First-principles data

We ran optB86b-vdW on the point defect Au_Zn (next to 1 S and 3 Te) in Mg2Zn4S3Te3 [Cm, monoclinic] (1 out of 12) (remark: doubtful: it includes the strain energy of another functional's geometry) and found that its substitutional energy is 1.57 eV.
We ran DFT (PBEsol) on Sr substituting for Ba in BaFe2PAs [I4mm] (1 in 5) and found that its substitutional energy is 0.17 eV.
When the point defect Al_Zn in CdZnTe2 [P3m1, trigonal] (1 out of 9) is calculated with DFT (PBE), the substitutional energy is 0.80 eV.
When Al substituting for Ge (next to 6 Ag and 3 Sc) in ScAgGe [P31m] (1 in 18) is calculated with SevenNet-l3i5 (machine-learned potential), the substitutional energy is 0.19 eV.
We ran PET-MAD-S 1.6 (machine-learned potential) on the point defect Sb_Si in tetragonal diplatinum silicide (1 out of 8) (remark: doubtful) and found that its substitutional energy is 2.10 eV.
When the point defect Bi_In in bcc indium (1 out of 32) is calculated with PET-OMat-S (machine-learned potential), the substitutional energy is -0.07 eV.
We ran PET-MAD-S 1.6 (machine-learned potential) on Pb substituting for Al (next to 1 Ga and 3 Se) in a sheet of Al2InGaTeSe3 (1 in 8) and found that its substitutional energy is 1.69 eV.
We ran SevenNet-l3i5 (machine-learned potential) on Na substituting for Mg in MgIn2S4 [I41/amd] (1 in 4) and found that its substitutional energy is 1.14 eV.
When the point defect Cd_B in calcite-type gallium borate (1 out of 8) is calculated with DFT (PBE), the substitutional energy is 8.11 eV.
We ran rSCAN on the point defect As_Si in CsCl-type ruthenium monosilicide [Pm-3m, cubic] (1 out of 16) (remark: doubtful: it includes the strain energy of another functional's geometry) and found that its substitutional energy is 1.64 eV.
We ran DFT (LDA) on the point defect B_C (site 4 of 4) in VSi3C4 [P3m1, trigonal] (1 out of 16) (remark: doubtful: it includes the strain energy of another functional's geometry) and found that its substitutional energy is 1.71 eV.
When Ge substituting for As in In4As3P [P-43m] (1 in 12) is calculated with DFT (PBEsol) (remark: doubtful: it includes the strain energy of another functional's geometry), the substitutional energy is 1.11 eV.
We ran DFT (r2SCAN) on Pb substituting for Al in CoAgAl2 [P4/mmm] (1 in 16) and found that its substitutional energy is 2.56 eV.
When the point defect I_Se (site 1 of 3) in InGa3Se3S [P3m1, trigonal] (1 out of 12) is calculated with DFT (LDA) (remark: doubtful: it includes the strain energy of another functional's geometry), the substitutional energy is 1.00 eV.
We ran PBE+D3(BJ) on the point defect Nb_Mo in W2MoS6 [P1, triclinic] (1 out of 4) and found that its substitutional energy is -0.64 eV.
We ran DFT (PBE) on the point defect Sb_S (site 2 of 6) in Mg2Pb3SnS6 [P3m1, trigonal] (1 out of 18) and found that its substitutional energy is 2.21 eV.